DFT results

1. Pd in place of one W atom in the top plane of the W(110) surface: BEEF-vdW on rescaled rev-vdW-DF2 geometries (remark: the same calculation in rev-vdW-DF2 missed its lab check on pure metals) substitution energy E_sub (Pd on the W site, elemental solid reference states) -0.30 eV, impurity segregation energy, E(this site) − E(same site type 4.4 Å deep) -1.64 eV
2. Na_Ni in a-Ni50Ta50, arithmetic mean over sites: r2SCAN (remark: not checked against measurements; a learned potential made the glass; only 2 sites gave a value) formation energy of the substitutional atom, bulk Na and Ni references 3.76 eV
3. Mo in place of one Ti atom 3.1 Å below the Si/Ti-terminated TiSi(210) surface, axes b < c < a: rev-vdW-DF2 (remark: this method missed its lab check on pure metals) substitution energy E_sub (Mo on the Ti site, elemental solid reference states) 0.84 eV, impurity segregation energy, E(this site) − E(same site type 5.1 Å deep) -0.11 eV
4. Be on Ti's site in amorphous TiB2, mean over sites: RPBE on r²SCAN geometries (remark: not checked against measurements; a learned potential made the glass) formation energy of the substitutional atom, bulk Be and Ti references 2.27 eV
5. Mo(111) slab with a single Sb-for-Mo substitution at 0.7 Å depth, Sb moves off-site on relaxation: BEEF-vdW on rescaled rev-vdW-DF2 geometries (remark: the same calculation in rev-vdW-DF2 missed its lab check on pure metals) substitution energy of Sb for Mo (Sb referenced to gas-phase SbH3 minus 3/2 H2, Mo to solid Mo) -2.00 eV, impurity segregation energy, E(this site) − E(same site type 5.2 Å deep) -1.77 eV
6. single P_Ti substitution 2.2 Å below the (100) surface of TiN: RPBE on rescaled rev-vdW-DF2 geometries (remark: the same calculation in rev-vdW-DF2 missed its lab check on pure metals) substitution energy of P for Ti (P referenced to gas-phase PH3 minus 3/2 H2, Ti to solid Ti) 5.82 eV, impurity segregation energy, E(this site) − E(same site type 4.2 Å deep) -0.02 eV
7. one palladium atom incorporated on the zirconium sublattice of ZrSi2 at 1.1 Å below the silicon-terminated (021) face, b > a > c: BEEF-vdW on rescaled rev-vdW-DF2 geometries (remark: the same calculation in rev-vdW-DF2 missed its lab check on pure metals) substitution energy E_sub (Pd on the Zr site, elemental solid reference states) 1.68 eV, impurity segregation energy, E(this site) − E(same site type 4.6 Å deep) -1.29 eV
8. Li on Ru's site in amorphous Ru80P20, mean over sites: PBEsol on r²SCAN geometries (remark: not checked against measurements; a learned potential made the glass) formation energy of the substitutional atom, bulk Li and Ru references 0.01 eV
9. single H-for-Al substitution 2.2 Å under the mixed Al–Rh termination of RhAl(110), H in a side position in the vacancy, including vacancy formation: RPBE on rescaled rev-vdW-DF2 geometries (remark: the same calculation in rev-vdW-DF2 missed its lab check on pure metals) E_sub(H_Al), references ½ H2 gas and solid Al 2.81 eV, impurity segregation energy, E(this site) − E(same site type 4.3 Å deep) 0.01 eV
10. Mg substituting for one Al atom at a depth of 5.7 Å in Al-terminated NiAl(100): rev-vdW-DF2 (remark: this method missed its lab check on pure metals; the clean slab may be magnetic) substitution energy E_sub (Mg on the Al site, elemental solid reference states) 0.86 eV
11. substitutional Ir at the Si site 0.6 Å below the Co/Si-terminated CoSi(100) surface: rev-vdW-DF2 (remark: this method missed its lab check on pure metals; the clean slab may be magnetic) substitution energy E_sub (Ir on the Si site, elemental solid reference states) 1.88 eV
12. N-terminated ε-TaN(10-11) with one Ta atom 0.9 Å below the surface replaced by Mg: r²SCAN+rVV10 on rescaled rev-vdW-DF2 geometries (remark: the same calculation in rev-vdW-DF2 missed its lab check on pure metals) substitution energy E_sub (Mg on the Ta site, elemental solid reference states) 0.87 eV, impurity segregation energy, E(this site) − E(same site type 3.3 Å deep) -1.17 eV
13. Re_Ta in a-Ni50Ta50, arithmetic mean over sites: PBEsol on r²SCAN geometries (remark: not checked against measurements; a learned potential made the glass; only 2 sites gave a value) formation energy of the substitutional atom, bulk Re and Ta references -0.17 eV
14. Li on Ta's site in amorphous Ta75Si25, mean over sites: PBEsol on r²SCAN geometries (remark: not checked against measurements; a learned potential made the glass) formation energy of the substitutional atom, bulk Li and Ta references 0.85 eV
15. In_Mo in MoSi2(10-11) (hexagonal, Si termination, site depth 4.6 Å): r²SCAN+rVV10 on rescaled rev-vdW-DF2 geometries (remark: the same calculation in rev-vdW-DF2 missed its lab check on pure metals) substitution energy of In for Mo (In referenced to gas-phase InH3 minus 3/2 H2, Mo to solid Mo) 2.79 eV
16. Re_Ta in a-Ta50N32O18, arithmetic mean over sites: r2SCAN (remark: not checked against measurements; a learned potential made the glass) formation energy of the substitutional atom, bulk Re and Ta references 1.36 eV
17. one H_Si substitutional defect at 5.4 Å depth under the C49-TiSi2(021) surface with Si termination, axes a < c < b, H sits at the side of the vacancy, whose formation is included: BEEF-vdW on rescaled rev-vdW-DF2 geometries (remark: the same calculation in rev-vdW-DF2 missed its lab check on pure metals; the real surface would probably be partly covered by its own adatoms) E_sub(H_Si), references ½ H2 gas and solid Si 1.65 eV
18. substitutional H on the Si site 0.6 Å below the Ni-terminated δ-Ni2Si(100) surface, b < a < c setting, H off-centre in the vacancy, vacancy formation included: rev-vdW-DF2 (remark: this method missed its lab check on pure metals; the clean slab may be magnetic) E_sub(H_Si), references ½ H2 gas and solid Si 2.18 eV
19. In_Ru in a-Ru50Zr50, arithmetic mean over sites: PBEsol on r²SCAN geometries (remark: not checked against measurements; a learned potential made the glass) formation energy of the substitutional atom, bulk In and Ru references 0.18 eV
20. substitutional Zr at a lattice site 4.5 Å below the stepped Rh(211) surface: r²SCAN+rVV10 on rescaled rev-vdW-DF2 geometries (remark: the same calculation in rev-vdW-DF2 missed its lab check on pure metals; the slab may have a lower magnetic state) substitution energy E_sub (Zr on the Rh site, elemental solid reference states) -2.04 eV
21. single Nb-for-Co substitution 1.9 Å under the mixed Co–Si termination of CoSi2(110), Nb moves off-site on relaxation: r²SCAN+rVV10 on rescaled rev-vdW-DF2 geometries (remark: the same calculation in rev-vdW-DF2 missed its lab check on pure metals) Nb_Co defect formation energy (μ_Nb from solid Nb, μ_Co from ferromagnetic bulk Co) 1.33 eV
22. one niobium atom incorporated on the silicon sublattice of ScSi at 2.1 Å below the scandium-terminated (010) face, axes c < a < b, Nb relaxes off the site: RPBE on rescaled rev-vdW-DF2 geometries (remark: the same calculation in rev-vdW-DF2 missed its lab check on pure metals; a host atom moved far off its site) substitution energy E_sub (Nb on the Si site, elemental solid reference states) 2.81 eV, impurity segregation energy, E(this site) − E(same site type 5.4 Å deep) -0.70 eV
23. Pd_W in a-W36Si14N50, arithmetic mean over sites: PBEsol on r²SCAN geometries (remark: not checked against measurements; a learned potential made the glass; the glass settled further at some sites) formation energy of the substitutional atom, bulk Pd and W references 0.35 eV
24. Cu(111) slab with a single Sc-for-Cu substitution at 2.1 Å depth: BEEF-vdW on rescaled rev-vdW-DF2 geometries (remark: the same calculation in rev-vdW-DF2 missed its lab check on pure metals) substitution energy E_sub (Sc on the Cu site, elemental solid reference states) -0.32 eV, impurity segregation energy, E(this site) − E(same site type 4.1 Å deep) -0.09 eV
25. Ru(10-11) slab with a single Rh-for-Ru substitution at 4.4 Å depth: r²SCAN+rVV10 on rescaled rev-vdW-DF2 geometries (remark: the same calculation in rev-vdW-DF2 missed its lab check on pure metals) substitution energy E_sub (Rh on the Ru site, elemental solid reference states) -0.02 eV
26. Ag_Ru in a-Ru50Ti50, arithmetic mean over sites: r2SCAN (remark: not checked against measurements; a learned potential made the glass) formation energy of the substitutional atom, bulk Ag and Ru references 1.20 eV
27. Pd(111) slab with a single Sc-for-Pd substitution at 2.3 Å depth: r²SCAN+rVV10 on rescaled rev-vdW-DF2 geometries (remark: the same calculation in rev-vdW-DF2 missed its lab check on pure metals) substitution energy E_sub (Sc on the Pd site, elemental solid reference states) -4.24 eV, impurity segregation energy, E(this site) − E(same site type 4.5 Å deep) -0.31 eV
28. Ti_Ru in a-Ru50Ti50, arithmetic mean over sites: RPBE on r²SCAN geometries (remark: not checked against measurements; a learned potential made the glass) formation energy of the substitutional atom, bulk Ti and Ru references 0.16 eV